Simulation summary

Crystal; Method; Remark; Result
SiCl2OC(CH3)(CHC(CH3)(O)) adsorbed on Ru/Si-terminated CsCl-type RuSi(110); rev-vdW-DF2; -; "length of the O–Si bond in the adsorbed state 1.70 Å; d_max(Si-Cl) within the adsorbate 2.19 Å"
SiOC(CH3)(CHC(CH3)(O)) on NiSi(111) terminated by both Ni and Si; rev-vdW-DF2; the surface itself rearranges; length of the O–Si bond in the adsorbed state 1.69 Å